Simulation summary

Calculations on a neutral aluminum vacancy defect (Vac$_{\mathrm{Al}}$) (site 1 of 2) in Sc$_{3}$Ga$_{3}$Al$_{2}$N$_{8}$ [P$\bar{4}$] (32-atom cell) with AM05 yield a total spin moment m$_{s}$ of the cell of 0.999 Bohr magnetons and a largest atomic spin magnetic moment of 0.149 Bohr magnetons.

Calculations on IrPt$_{11}$Ag$_{4}$ [Ama2] (far pair) with DFT-HSE06 yield a density of states N(E) averaged over approximately E$_{F}$ ± 0.4 eV of 0.589 states/eV per atom.